Calculated properties

Calculations on Ti<sub>4</sub>CaBa<sub>3</sub>O<sub>12</sub> (#229) with GGA-PBE (remark: doubtful: the cell and its end members may not have kept one structure) yield an energy of mixing from BaTiO3 and CaTiO3 in the Pm-3m structure of 8.391 meV/atom.